Simulation summary

## MgMoN$_{2}$ (magnesium molybdenum nitride) [P-6m2]
HSE06 results
calculated band gap: 1.12 eV

## SrAl$_{12}$Sb$_{6}$Se$_{10}$ [I-43m]
r2SCAN+rVV10 results
magnetization M: 0.00 μB per atom

## Nb$_{2}$PS$_{2}$ [P6$_{3}$/mmc]
r2SCAN+rVV10 results
E$_{form}$: -1.18 eV per atom

## KFeAs$_{2}$O$_{7}$ [P2$_{1}$/c], element: O
r2SCAN+U results
surface oxygen vacancy formation energy: 1.50 eV

## La4ON [P4/nmm]
r2SCAN results
volume: 24.6 Å^3/atom

## TlBiSn6Te8 [Fm-3m]
r2SCAN+rVV10 results
area-weighted mean surface energy from the Wulff construction: 0.34 J/m²
Wulff shape flatness: 1
elongation of the equilibrium crystal habit: 1
degree of sphericity of the equilibrium crystal habit: 0.93
energy of formation for a particle 5 nanometres in size: -0.201 eV per atom

## LiNiF$_{6}$ (lithium nickel fluoride) [R-3]
r2SCAN+U+rVV10 results
volume: 10.1 Å^3/atom

## PdPt$_{3}$Pb$_{4}$ intermetallic [P-3m1], (11-20) face, slab: large
RPBE results
DFT (RPBE) adsorption energy for H*: -0.28 eV
DFT (RPBE) adsorption energy for S*: -0.48 eV
DFT-RPBE ΔΔE_ads(H − S): 0.20 eV

## AcZr$_{35}$ intermetallic [P-6m2]
r2SCAN results
magnetization M: 0.00 μB per atom

## LiHgAl$_{3}$Si$_{3}$O$_{12}$ (0001) surface [P-3], on: cation
r2SCAN results
adsorption energy of H$_{2}$O at a cation site: -0.88 eV
adsorption energy of NH$_{3}$ at a cation site: -1.32 eV
ΔΔE_ads(H$_{2}$O − NH$_{3}$) at a metal/metalloid ion site: 0.43 eV

## As$_{7}$I$_{3}$ [P-3]
r2SCAN+rVV10 results
ρ$_{calc}$: 4.71 g/cm^3
signed distance to the hull of all other phases (positive above): 19 meV per atom
crystal binding energy relative to isolated atoms: 2.64 eV per atom

## BiSeCl [Pnma]
r2SCAN results
volume: 29.5 Å^3/atom